DFT results

When TaSn3SSe7 (P3m1) is calculated with DFT (LDA), the density of states within about 0.4 eV of the Fermi level is 0.212 states/eV per atom.